Simulation summary

With PBE+D3(BJ), we obtain for a CaCl2-type calcium dibromide(001) slab (thickness t = 6.5 Å) an electron affinity (EA) of 2.04 eV.